| formula | system | functional | remark | result |
|---|---|---|---|---|
| amorphous Si3N4 with 4.3 NH2 and 4.3 NH per nm² | reaction N-H* + HfCl4 → N-HfCl3* + HCl at a full inhibitor layer of butanoic acid (bound by nPrCOOH + NH2* → C4H7O2* + NH3; 4.3 per nm²), less one molecule per cell,, 1.16 nm² cell, gas at 10 Pa | transition-state theory on rev-vdW-DF2//r2SCAN+rVV10 | not checked against measurements; its edge-sharing tetrahedra may be unusually reactive; one patch of a glass that a learned potential made; the slab has a lower form; with estimated vibrations | log10 of the net rate per site in s⁻¹, ignoring competing reactions (150 °C) -5.9; log10 of the net rate per site in s⁻¹, ignoring competing reactions (250 °C) -3.9; log10 of the net rate per site in s⁻¹, ignoring competing reactions (350 °C) -3.4 |
| clean copper (111) surface | reaction Ru(tmm)(CO)3 → Ru(tmm)(CO)2* + CO* (Ru(tmm)(CO)3 = tricarbonyl(trimethylenemethane)ruthenium) at a full inhibitor layer of 1,3-dimethylimidazol-2-ylidene (bound by IMe → C5H7N2* + ½ H2; 3.4 per nm²), 1.48 nm² supercell, gas pressure 10 Pa | transition-state theory on r2SCAN+rVV10 | not checked against measurements; an unconfirmed saddle; with estimated vibrations | log10 of the net rate per site in s⁻¹, ignoring competing reactions (150 °C) -15.7; log10 of the net rate per site in s⁻¹, ignoring competing reactions (250 °C) -12.9; log10 of the net rate per site in s⁻¹, ignoring competing reactions (350 °C) -11.2 |
| a-SiO2 (4.1 OH/nm²) | reaction C4H12NOSi* + H* → C4H13NOSi at a full inhibitor layer of bis(dimethylamino)dimethylsilane (bound by SiMe2(NMe2)2 + H* → SiC4H12N* + C2H7N; 2.1 per nm²), in-plane cell area 1.45 nm² | transition-state theory on ωB97M-V//r2SCAN+rVV10 | r2SCAN+rVV10 missed its lab check on layers' densities and losses; a lower path may exist; one patch of a glass that a learned potential made; the adsorbed product is no minimum; the loss may only thin the layer; the products lie above the transition state; the slab has a lower form | log10 of the net rate per site in s⁻¹, ignoring competing reactions (150 °C) -10.7; log10 of the net rate per site in s⁻¹, ignoring competing reactions (250 °C) -5.1; log10 of the net rate per site in s⁻¹, ignoring competing reactions (350 °C) -1.5; log10 of the net rate per site in s⁻¹, ignoring competing reactions (450 °C) 0.9 |
| clean tungsten (110) surface | reaction Hf(OtBu)4 → C16H35HfO4* + H* (by C-H scission; Hf(OtBu)4 = tetrakis(tert-butoxo)hafnium) at a full inhibitor layer of butanethiol (bound by BuSH → C4H9* + S* + ½ H2; 2.7 per nm²), 1.48 nm² supercell, gas pressure 10 Pa | transition-state theory on r2SCAN+rVV10 | not checked against measurements; an unconfirmed saddle; assumes that the H is carried off; the inhibitors move aside, over an unknown barrier; with estimated vibrations | log10 of the net rate per site in s⁻¹, ignoring competing reactions (150 °C) -14.7; log10 of the net rate per site in s⁻¹, ignoring competing reactions (250 °C) -13.3; log10 of the net rate per site in s⁻¹, ignoring competing reactions (350 °C) -12.3 |